DFT results

formula, space group, system, theory, remark, formation energy [eV/atom], expt.
HfSnSe4, C2/m, -, TM, doubtful: it includes the strain energy of another functional's geometry, -0.86, -
ordered Mg0.25Cd0.5Zn0.25O, Pmm2, -, LDA, doubtful: it includes the strain energy of another functional's geometry, -1.48, -
Mn2FeAs, F-43m, -, LDA, -, -0.07, -
Cu4Zn2SiGeSe4Te4, Amm2, -, r2SCAN, -, -0.32, -
Ta2VS6, P-31m, -, rev-vdW-DF2, -, -1.14, -
C21H12OS2, P2/c, -, r2SCAN+rVV10, -, -0.01, -
Hf6RuRh, I4/mmm, -, PBEsol, -, -0.37, -
ordered Ba0.5Ca0.5Mg2As2, Cmmm, -, PBEsol, -, -0.83, -
V5WRu4, P4/mmm, -, r2SCAN+rVV10, -, -0.27, -
ordered Ga0.875Al0.125Te, P3m1, -, r2SCAN+D3(BJ), -, -0.42, -
BeZn3S4, P-43m, -, PET-MAD-S 1.6 (machine-learned potential), -, -1.07, -
Au2CdSiS3Se, Cm, -, r2SCAN, -, -0.39, -
TiTaO4, P21/c, -, MS0, doubtful: it includes the strain energy of another functional's geometry, -3.05, -
Pb3TaTi2O9, P-3m1, -, MACE-MPA-0 (machine-learned potential), -, -2.40, -
NbV2Si, Ama2, -, r2SCAN, -, -0.42, -
C3H3N7S3, P-1, -, r2SCAN+D3(BJ), -, 0.28, -
Ba7As3N2, I4/mmm, -, PBEsol, -, -0.87, -
Bi7SbSe12, Pm, -, r2SCAN+D3(BJ), -, -0.41, -
FeAuSb4, P2/m, -, r2SCAN, doubtful: it includes the strain energy of another functional's geometry, 0.03, -
cementite-type Cr3C, -, -, r2SCAN+rVV10, -, 0.07, -
HfZr2Ga4, Immm, -, r2SCAN, -, -0.60, -
Cd5Cu, P4/mmm, -, r2SCAN, -, 0.06, -
PuSb, Fm-3m, -, LDA, -, -0.53, formation enthalpy -150 kJ/mol (298 K)
Ta2IrGe2, P4/mbm, -, rSCAN, doubtful: it includes the strain energy of another functional's geometry, -0.22, -
La2Mn3ZnGe4, P-4m2, -, WC, doubtful: it includes the strain energy of another functional's geometry, -0.47, -
ordered Sr2InAg3Sn1.5Ge2.5, Fmm2, -, PET-MAD-S 1.6 (machine-learned potential), -, -0.35, -
CoRh, Pnma, -, PBEsol, -, 0.07, -
Ba2ZnAg3Sn4, P-4m2, -, optB88-vdW, doubtful: it includes the strain energy of another functional's geometry, -0.42, -
Ag5Au2SnSb, Imm2, -, r2SCAN, doubtful: it relaxed to a cell whose proportions differ from the given one's by over 8%, 0.06, -
Cd2SiGeP3Bi, P1, -, PBEsol+D3(BJ), doubtful: it includes the strain energy of another functional's geometry, 0.07, -
Hf5C3P2, R-3m, -, SOGGA, -, -1.16, -
LuPd3Au, P1, P1 order with 44% unlike pairs, PBEsol, -, -0.64, -